| Crystal | Space group | System | Functional | Remark | Result |
|---|---|---|---|---|---|
| WF6 on AlN(10-10) with full NH2 coverage of the top Al atoms and full H coverage of the top N atoms (one per atom) | - | molecular adsorption, coverage 1.08 nm⁻² | ωB97M-V//r²SCAN+rVV10 | not checked against measurements; at best metastable, as a reacted form is lower in r2SCAN+rVV10; a bond of the surface opens | binding energy to the surface (negative if bound) -1.30 eV |
| bixbyite In2O3 | Ia-3 | Mg on In's site next to Sn on In's site, in its lowest form at each charge | HSE06 | not checked against measurements | charge-state transition level (1+/0) referenced to the VBM 0.51 eV; rate of change with pressure of ET − EV for the (+1/0) level -4 meV/GPa; pressure coefficient of EC − ε(+1/0) 42 meV/GPa |
| Si(100) 2×1 with both atoms of every dimer bearing one H | - | etch step (*Si)2SiI2 + I(g) → (*Si)SiI3 + *Si• (I• breaking the Si-Si back bond; once the site has reacted with 1 HI), surface area of 1.18 nm² per cell | HSE06-D3(BJ)//r²SCAN+rVV10 with a CCSD(T) cluster correction | not checked against measurements; its electronic state is in doubt; without the halogen atom's spin-orbit coupling | energy of reaction, separated reactants to product -0.60 eV |
| beta-Ga2O3 | C2/m | Hf on Ga's site next to a vacancy of Ga, on the Ga site with 4 O neighbours at a mean 1.84 Å and the Ga site with 4 O neighbours at a mean 1.84 Å, net spin 1 μB at charge -1 and 0 μB at charge -2, in a metastable form at charge -1 | HISS + one-dimensional multiphonon theory with HSE06 coupling | it has rearranged away from the named sites; one charge is never the lowest (negative U); the host also self-traps holes; from an extrapolated curve; near or past the s-wave limit, so it only shows fast capture; such values missed their lab check badly, and real capture can be far faster | direct nonradiative multiphonon hole capture cross section at room temperature, initial charge state -2 1.6e-14 cm² |
| amorphous In-Zn mixed oxide with a molar In-to-Zn ratio of 5:1 | - | Zn atom (neighbours O at 1.85, 1.86 and 1.94 Å; H at 1.75 Å; nearest metal In at 3.08 Å; 1.75 Å from the defect) at interstitial H (charge 0; as H on metal; nearest metals Zn at 1.8 Å, In at 2.2 Å, In at 2.8 Å, In at 3.0 Å and Zn at 3.1 Å) | LAK on r²SCAN geometries | a learned potential made the glass; the structure isn't a minimum in HSE06; the isotropic part lacks core polarization; this form is never the stable one in HSE06 | isotropic ⁶⁷Zn hyperfine coupling constant -58.9 MHz; smallest-magnitude ⁶⁷Zn A-tensor principal component -44.9 MHz; intermediate-magnitude principal value of the ⁶⁷Zn hyperfine tensor -53.3 MHz; largest-magnitude principal component of the zinc-67 hyperfine interaction -78.5 MHz |
| monoclinic ZrO2 | P21/c, no. 14 | complex formed by a Si-for-Zr substitution and a Si-for-Zr substitution, charge +1, C1 symmetry, local vibrational mode: the 3rd highest of 3, mainly a stretch of O-Si | r2SCAN | its lab check passed, but had no case like this | harmonic frequency shift Δω of the defect with a ³⁰Si–³⁰Si pair relative to ²⁸Si–²⁸Si -3.5 cm^-1; ¹⁶O → ¹⁸O isotope shift of the harmonic frequency for an O atom 1.66 Å from the defect Si atom -28.5 cm^-1 |
| gaseous RuH(hfac)(CO) | - | name: carbonyl(hexafluoroacetylacetonato)hydridoruthenium | ωB97M-V//ωB97X-D3(BJ) | not checked against measurements | adiabatic electron affinity (AEA) 2.37 eV |
| freestanding ZrO2 membrane with (001) faces and 6 cation layers, derived from the antipolar orthorhombic Pbca polymorph | - | Miller indices referred to the 10.1 × 5.3 × 5.1 Å cell, unpassivated, 1 Ti_Zr per 53 Å² surface cell, dopants in the outermost cation layer | LDA on r²SCAN+rVV10 geometries | the same calculation in r2SCAN+rVV10 missed its lab check | energy of Ti segregation from the film's central layers (negative if exothermic) -0.900 eV per Ti |
| outward diffusion of H at the Ti(0001) surface | - | 1.9 H atoms/nm², from its most stable site 2.15 to 4.3 Å deep to that up to 2.15 Å deep, no tunneling | RPBE + harmonic transition-state theory on rescaled rev-vdW-DF2 geometries and vibrations | the same calculation in rev-vdW-DF2 missed its lab check; magnetic, but relaxed without spin | log₁₀[k(200 °C)/s⁻¹] 7.5; log₁₀[k(300 °C)/s⁻¹] 8.5; log₁₀[k(400 °C)/s⁻¹] 9.2 |
| amorphous InGaZnO_x (In/Ga/Zn molar ratio 1/3/6) | - | O atom (bonded to 1 In, 1 Ga and 2 Zn; 3.85 Å from the defect) at interstitial H (charge -1; as a hydroxyl; nearest metals Zn at 2.3 Å, Zn at 2.5 Å, Ga at 2.6 Å, Ga at 2.6 Å and Zn at 2.7 Å) | LAK on r²SCAN geometries | such values missed their lab check; a learned potential made the glass; it may ionize in a larger cell; metals trap two of the electrons, and in HSE06 such forms are almost never as stable as charge +1 | electric quadrupole coupling constant C_Q of the O-17 nucleus 2.44 MHz |
| layer of atomic F on the Ni-terminated δ-Ni2Si(100) surface | - | lattice parameters b < a < c, 5.7 F atoms per nm² | r²SCAN+rVV10 on rescaled rev-vdW-DF2 geometries | the same calculation in rev-vdW-DF2 missed its lab check on pure metals; the clean slab may be magnetic | mean adsorption energy per F atom, F taken from gaseous HF minus ½ H2, negative if exothermic -0.87 eV |
| ferroelectric LiNbO3 | R3c, no. 161 | B-for-Nb substitution | r2SCAN | the spin is unsure | number of unpaired electrons (q = +4) 0.0; number of unpaired electrons (q = +3) 1; number of unpaired electrons (q = -2) 0.0; local magnetic moment on the B atom in charge state +3, within its PAW sphere 0.00 μ_B |
| a Ga vacancy near the interface of pseudomorphic Al0.25Ga0.75N on GaN(0001) | - | 4.2 Å into the GaN from interface 2, the N face, (000-1), of GaN against Al0.25Ga0.75N, at a site bonded to 4 N | TASK | one site in one model; one charge is only metastable; the defect moves or rebonds away from this site; a broken-symmetry spin state; the same calculation in HSE06 missed its lab check | ε(+2/+1) − E_VBM, GaN -0.35 eV |
| OH-terminated anatase TiO2(001) (4.7 terminal OH nm⁻²) | - | C atom (in C3H6O; bonded to 3 H and C; one of 2 alike) of reacted acetone (turned into C3H7O2 (with OH from the slab, on Ti)), adsorbed at an areal density of 0.78/nm² | PBEsol ΔSCF on r²SCAN+rVV10 geometries | not checked against measurements; the real surface's full reconstruction is left out; other products may be lower | carbon 1s binding-energy shift relative to gas-phase acetone C bonded to 3 H and C -1.01 eV |
| the aqueous cleavage of the Si-N bond of SiF3-NHSiF3 (a cluster model of silicon nitride) by H3PO4 | - | 3 further explicit waters, etchant at 1 mol/L, associative path | LC-ωPBE-D3(BJ)/SMD//B3LYP-D4 | this method missed its lab check | complexation free energy at 25 °C (reactant complex minus separated reactants) 26.2 kJ/mol; G(TS1) − ΣG(isolated reactants) at 25 °C (Si–O bond formation and 2 H transfers) 30.9 kJ/mol; G(first intermediate, adduct) − G(separated reactants) at 25 °C -20.2 kJ/mol; ΔG of TS2 vs. separated reactants (Si–O formation, 25 °C) 17.0 kJ/mol; Gibbs free energy of the second intermediate (adduct) relative to the separated reactants at 25 °C 5.9 kJ/mol; ΔG(TS3, H transfer) vs. separated reactants at 25 °C 20.8 kJ/mol |
| zircon-type HfSiO4 | - | Ba-for-Si substitution, atoms exchanged with reservoirs of the pure elements | HSE06 | not checked against measurements | formation energy for EF in the middle of the band gap 8.91 eV; most stable charge state with the Fermi level at midgap -2 e; E_f(q = +3, EF = E_VBM) 6.42 eV; E_f(q = +1, EF = E_VBM) 8.39 eV; E_f(q = 0, EF = E_VBM) 10.01 eV; E_f(q = -2, EF = E_VBM) 16.16 eV |
| reaction Al(CH3CH(CH2)CH3)3* + CuCl* → Al(CH3CH(CH2)CH3)3Cl* + Cu* on Al/Cu-terminated η2-CuAl(001) (axes b < c < a) | - | - | harmonic transition-state theory on optB88-vdW//rev-vdW-DF2 | the same calculation in rev-vdW-DF2 missed its lab check on barriers; only an estimate, as no saddle converged | 300 °C reverse rate constant per site at unit coverages, log10(k/s⁻¹) 0.0 |
| splitting of H2* into 2 H* on Al3Sc(111) terminated by both Al and Sc, with N(CH3)2 precoverage of 4.3 per nm² | - | in-plane cell area 1.16 nm² | rev-vdW-DF2 | this method missed its lab check on clean surfaces' barriers; it binds differently on the clean surface | ETS(covered) − ETS(clean), both relative to the gas phase 0.02 eV |
| GaAs (110) surface, otherwise clean | - | reaction CH3* + H* → CH4(g) (recombinative desorption) at two bonded surface atoms (Ga-CH3 and Bi-H), A = 1.35 nm² per surface cell | RPBE//r²SCAN+rVV10 | not checked against measurements | reaction energy to the separated products -1.33 eV; ΔE_rxn (adsorbed products, before desorption) -1.19 eV; product desorption energy -0.14 eV |
| amorphous Ta2O5 bearing 4.7 OH groups per square nanometer | - | N atom (in C8H19N2Ta; bonded to C and Ta) of the adsorbed product of the step O-H* + O-Ta(NtBu)(NEt2)2* → (O)2Ta(NtBu)(NEt2)* + HNEt2 (earlier: Ta(NtBu)(NEt2)3 binds at O-H and loses NEt2 as HNEt2), adsorbed at an areal density of 0.79/nm² | PBEsol ΔSCF on r²SCAN+rVV10 geometries | not checked against measurements; one small patch, and a learned potential made the glass; the surface is metastable, as it has a lower form; the product may have lower forms | core-level N 1s binding-energy shift (relative to N bonded to C and Ta in gaseous Ta(NtBu)(NEt2)3) -0.57 eV |
| 3C-SiC:Ti (F-43m, [Ti] = 1.5×10²¹ cm⁻³, 3.12% of C sites) | - | periodic dopant array, charge state q = 0, cell fixed to the undoped r2SCAN lattice, local symmetry 3m, no SOC | HSE06 on r²SCAN geometries | not checked against measurements | calculated mean energy of the second-lowest Ti d level in the gap (above the valence band edge) 2.10 eV; calculated bottom of the second-lowest Ti d level in the gap (above the valence band edge) 2.10 eV; calculated top of the second-lowest Ti d level in the gap (above the valence band edge) 2.10 eV; filling of the second-lowest Ti d level in the gap 100 %; share on Ti of the second-lowest Ti d level in the gap 44 % |
| cubic Sc2O3 | Ia-3 | Rh on Sc's site, on the 8a site with 6 O neighbours at a mean 2.12 Å | r2SCAN | - | Bader charge on Rh for defect charge state q = +3 1.98 e; Bader charge on Rh for defect charge state q = +2 1.86 e; Bader charge on Rh for defect charge state q = +1 1.65 e; Bader charge on Rh for defect charge state q = 0 1.36 e; Bader charge on Rh for defect charge state q = -1 1.02 e; Bader charge on Rh for defect charge state q = -2 0.66 e |
| cubic Y2O3 | Ia-3 | Hf on Y's site next to a vacancy of Y, charge -1, spin 1/2, on the Y site with 6 O at a mean 2.28 Å and the Y site with 6 O at a mean 2.28 Å, about C1 symmetry, nucleus: O with 4 Y at 2.26 to 2.33 Å, 2.79 Å from the atom with the most spin | HSE06 | this charge is never the stable one | isotropic part of the ¹⁷O hyperfine tensor -6.23 MHz; anisotropic ¹⁷O hyperfine coupling constant b (A∥ = a + 2b) -7.20 MHz; ¹⁷O NQCC -1.26 MHz; nuclear quadrupole coupling asymmetry η 0.27; integrated spin magnetization in the atom's Voronoi volume 0.040 electrons; s-projected spin magnetization within the atom's PAW sphere 0.001 electrons |
| amorphous In-Ga-Zn oxide (In:Ga:Zn = 1:4:1) | - | O atom (neighbours Ga at 1.81 Å (which has 4 O), Ga at 1.92 Å (5 O), Ga at 1.97 Å (5 O)), defect-free, quenched sample 8, 1 eV broadening, energy scale calibrated to ZnO's measured peak | LAK with a full core hole on r²SCAN geometries | not checked against measurements; a learned potential made the glass | O K-edge absorption cross section at the 1st of 2 peaks 1.57 Mb; O K-edge XANES peak height (absolute cross section, 2nd of 2 peaks) 0.56 Mb |
| theta-Al2O3 | - | complex formed by a Hf-for-Al substitution and H at an interstitial site, charge 0, Cs symmetry, local vibrational mode: the 2nd highest of 3 | r2SCAN | - | harmonic frequency shift on replacing the defect's hydrogen with deuterium -396.2 cm^-1; harmonic H/D frequency ratio with the defect's H replaced by D 1.366; ¹⁶O → ¹⁸O isotope shift of the harmonic frequency for an O atom 2.18 Å from the defect H atom -2.3 cm^-1 |
| m-HfO2(-111) surface, modified from bare by replacing O with 2 Br (3.1 nm⁻²) | - | recoil ejection of HfBr from the surface, single trajectory, E_recoil = 27.44 eV, HfBr with its bridging ligands kicked collectively along the outward normal, 4 Hf–O + 1 Hf–Br + 1 Br–Hf bonds to the surface, Hf depth 2.50 Å below the top atom, cell area 1.31 nm², 0 K, leaving fragment = kicked atoms + ligands still attached − any lost | r²SCAN molecular dynamics | - | restoring force acting on the outgoing fragment, t = 101.82 fs 6.17 eV/Å; restoring force acting on the outgoing fragment, t = 123.02 fs -0.33 eV/Å; restoring force acting on the outgoing fragment, t = 148.61 fs 5.05 eV/Å; restoring force acting on the outgoing fragment, t = 177.53 fs -1.47 eV/Å; restoring force acting on the outgoing fragment, t = 210.26 fs -0.95 eV/Å; restoring force acting on the outgoing fragment, t = 239.96 fs 2.45 eV/Å |
| CoAl | Pm-3m | cleavage on the (111) plane | r2SCAN | this method missed its lab check; leaves out plastic flow and lattice trapping | Griffith fracture toughness K_Ic (min. over crack front orientations) 1.47 MPa m^0.5; maximum Griffith mode-I fracture toughness over crack-front directions 1.48 MPa m^0.5 |
| pristine NiAl(110) | - | ordered monolayer of the sulfonic acid C6H6O3S (R-SO3H → RSO3* + ½ H2, R = phenyl), grafting density 3.46 molecules/nm², 2 per simulation cell | rev-vdW-DF2 | this kind of calculation missed its lab check | height of the monolayer's topmost atom above that of the uncoated surface, excluding hydrogen atoms 6.1 Å |
| HCOOH adsorbed on Mo(321) with a precoverage of 3.0 (CH3)3CN nm⁻² | - | in-plane cell area 1.67 nm² | optB88-vdW//rev-vdW-DF2 | the same calculation in rev-vdW-DF2 missed its lab check on clean surfaces; the layer rearranges into a lower form than its reference; the search may have missed a lower arrangement of the layer; the clean surface's cell may differ in width | change in E_ads with respect to the pristine surface (positive = less strongly bound) 0.29 eV |
| reaction HfCp(NH)Cl2* → HfCpCl2* + NH* on Hf/N-terminated HfN(100) | - | - | rev-vdW-DF2 | this method puts whole depositions too far uphill | reaction energy for separately adsorbed reactants and products 1.38 eV |
| ordered Mg0.125Zn0.875Se | F-43m, no. 216 | As-for-Mg substitution, alloy with ordered site occupancies | DD-RSH-CAM | - | minimum stable charge state -1 e |
| a-SiO2 slab with a surface OH concentration of 4.1 per nm² | - | reaction O-H* + O-La(OH)2* → (O)2La(OH)* + H2O (condensation; following O-H* + LaCp3 → O-La(C5H5)2* + CpH and then O-La(C5H5)2* + H2O → O-La(C5H5)(OH)* + CpH and then O-La(C5H5)(OH)* + H2O → O-La(OH)2* + CpH; the grafted La is bonded to two O and three OH of the surface), in-plane supercell area of 1.45 nm² | r²SCAN+rVV10 | one patch of a glass that a learned potential made; other bonds change too | zero-point correction to the activation barrier (from the start of the path) -0.08 eV |